Computed values

Al solute at the (11-22)[1-100] STGB in hcp Ru (replacing Ru, 1.06 solute atoms per nm²) was studied in r²SCAN + Landauer transport (remark: this method missed its lab check on pure metals' clean boundaries; may not be converged), where its change in specific resistance relative to the clean grain boundary equals 0.094 fΩ m², its specific resistance equals 0.486 fΩ m², its mean probability of electron backscattering at the interface equals 45.0 % and its Landauer G/A equals 0.9254 ×10¹⁵ S/m². Within HSE06 on r²SCAN geometries, hexagonal GaN (P63mc) with Sn substituting for 2.78% of the Ga atoms (1.2×10²¹ cm⁻³) (periodic dopants in charge state q = 0, undoped lattice parameters from r2SCAN, w/o SOC) (remark: not checked against measurements) is found to have a dopant-induced VB edge shift (host-core reference) of -0.042 eV, a Bloch spectral weight of the VB edge of 99 %, a Sn-projected weight of the valence-band edge of 0.4 %, a CBM energy of the doped crystal relative to the pristine CBM, after alignment at the host cores of -0.274 eV, a fraction of spectral weight preserved at the conduction band edge of 97 % and a CBM weight on Sn of 4.0 %. The reaction Si-Si + H2 → Si-H + H-Si of one molecule with one Si-Si bond in hydrogenated amorphous silicon, with 10% H (modelled as H12Si108) (at one 2.43 Å bond picked for a low product, with the attacked Si bonded to 4 Si, and the leaving Si to 4 Si at angles of 62°, 91° and 119° to the bond) was studied in rev-vdW-DF2 on r²SCAN+rVV10 geometries (remark: not checked against measurements; a learned potential made the glass; some cells of the glass have a lower form), where its reactant complex energy with respect to the isolated molecule and the empty glass equals 0.25 eV. Within BEEF-vdW on rescaled rev-vdW-DF2 geometries, Ag occupying a single Si vacancy 0.6 Å below the δ-Ni2Si(100) surface with Ni termination (crystal axes b, a, c in order of increasing length) (remark: the same calculation in rev-vdW-DF2 missed its lab check on pure metals; the clean slab may be magnetic) is found to have a substitutional formation energy E_form (Ag supplied by solid silver, Si removed to solid silicon) of 2.25 eV. gaseous InBrI (name: bromoiodoindium) was studied in ωB97M-V without VV10//ωB97X-D3(BJ), where its dipole moment equals 2.09 D. an intact O2 molecule in the interstitial space of amorphous In–Ga–Zn oxide (In/Ga/Zn = 2/1/2) (at a site next to a void, relaxing in charge state 0 to triplet O2 with one O–Zn bond of 2.45 Å and the other O not bonded to any metal) was studied in HISS (remark: a learned potential made the glass; not checked against measurements, and a related check on crystals missed; one site in one model; includes a lasting rearrangement of the glass), where its U_eff equals 0.51 eV. An O atom (bonded to 2 In and 2 Ga; 3.09 Å from the defect) at interstitial H (charge +1; as a hydroxyl; nearest metals Zn at 2.3 Å, In at 2.6 Å, Ga at 2.6 Å, Zn at 2.7 Å and In at 3.0 Å) in amorphous phase of InGaZnO4 (270 K/ps quench) was studied in r²SCAN (remark: such values missed their lab check; a learned potential made the glass), where its ¹⁷O quadrupolar coupling constant C_Q equals 2.92 MHz and its EFG asymmetry parameter η equals 0.20. Within r²SCAN on HSE06 geometries, a defect pair of Si-site Ge and Si-site Al in α-quartz silica (charge 0, spin 1/2, about C1 symmetry, nucleus: Si with 4 O at 1.60 to 1.62 Å, 3.89 Å from the atom with the most spin) (remark: HSE06, which gave the structure, may spread the hole too far; the isotropic part lacks core polarization) is found to have a ²⁹Si a_iso of 11.1 MHz and a ²⁹Si dipolar hyperfine coupling T (A∥ = a_iso + 2T) of -0.64 MHz. An N atom (bonded to 2 C and Zr, and to Hf of the surface) of intact adsorbed ZrCp(NMe2)3 on amorphous HfO2 with 6.7 OH groups/nm² (coverage 0.84 × 10¹⁴ cm⁻²) was studied in PBEsol ΔSCF on r²SCAN+rVV10 geometries (remark: not checked against measurements; one small patch, and a learned potential made the glass; a bond of the surface opens), where its ΔEB(N 1s) vs. gas-phase CpZr[N(CH3)2]3 (N bonded to 2 C and Zr) equals -0.43 eV. t-phase ZrO2 (space group P42/nmc) with 6.25 cation% Ce (-1% biaxial strain relative to the polar phase's (001) plane, lowest-energy orientation for this phase, one Zr30Ce2O64 SQS cell) was studied in HSE06 on r²SCAN+rVV10 geometries (remark: the same calculation in r2SCAN+rVV10 missed its lab check), where its energy above the polar Pca2_1 film equals 20.6 meV per formula unit. the gas-phase dissociative ionization e⁻ + AlH2(OMe) → AlH(OMe) + H⁺ + 2 e⁻ was studied in ωB97M-V//ωB97X-D3(BJ) (remark: not checked against measurements), where its thermodynamic energy threshold E_thr at 0 K equals 17.10 eV. Within ωB97M-V without VV10//ωB97X-D3(BJ), gaseous MoCl (name: molybdenum monochloride) (remark: not checked against measurements) is found to have a static electronic polarizability (αxx + αyy + αzz)/3 of 10.2 Å³. Within ωB97M-V/SMD//B3LYP-D4, the aqueous-phase reaction of F⁻ with Si(SiH3)F2-SiH3 (Si cluster model) that breaks the Si-Si bond (3 added explicit waters, c(etchant) = 1 mol/L, along the associative path) (remark: this method missed its lab check) is found to have a Gibbs energy of activation at 25 °C taken as the largest increase from the reactants or any preceding minimum of 56.6 kJ/mol, a log10(k_Eyring/s⁻¹) per bond at 25 °C with 1 mol/L etchant of 2.9 and a log_10 of the per-bond second-order Eyring rate constant (M⁻¹ s⁻¹) at 25 °C in the dilute limit of 4.6. Interstitial H (H_i) diffusion in cubic yttrium oxide (path: the lowest for long-range travel, charge +1) was studied in PBEsol (remark: not checked against measurements), where its E_mig equals 0.80 eV, its migration volume (positive if pressure raises the barrier) equals 0.9 Å³, its strain derivative of the migration barrier for biaxial strain in the (001) plane (tensile positive), minimum over orientations equals -94 meV/%, its rate of change of the diffusion barrier with equibiaxial tensile strain in the (001) plane, highest value over orientations equals 47 meV/%, its smallest signed change in migration barrier per unit tensile strain over all orientations, uniaxial stress along [110] equals -78 meV/% and its (∂Em/∂ε)_max over orientations, uniaxial stress along [110], tension positive equals 24 meV/%. the entrance-channel complex of the gas-phase Al(CH3)3 + Si(OH)(CH3)(OSiH3)2 → Al(OSi(CH3)(OSiH3)2)(CH3)2 + CH4 reaction (singlet; second reactant: a molecular model of a silanol beside a methyl; surface modeled: a low-k organosilicate) was studied in ωB97X-D3(BJ), where its d(H–C) for the bond formed by the reaction equals 2.85 angstrom and its Mayer bond order of the H–C bond formed in the reaction equals 0.00. The etch step Br2(g) → Br (near the surface, with no covalent bond to it) + Br (on its neighbour Si), with none of the surface's bonds parted, where Br isn't free, but shares its unpaired electron with Br, 2.9 Å away (the first reaction of Br2 near the Si-Si back bond of (*Si)2(*SiBr)SiBr) on Si(100)-(2×1), with one Br on each dimer atom (1.18 nm² cell) was studied in HSE06-D3(BJ)//r²SCAN+rVV10 (remark: r2SCAN+rVV10 missed its lab check on barriers; a higher saddle may lie on the way; a lower path may exist; a spin crossing wasn't calculated; a structure isn't fully relaxed; another bond may react more easily; the saddle may be that of another motion), where its ΔE‡ relative to the adsorbed state equals 1.71 eV, its transition state energy with respect to the separated reactants equals 1.43 eV, its reverse reaction barrier equals 0.07 eV and its overall barrier height, max(Ej − Ei) for state j after state i equals 1.71 eV.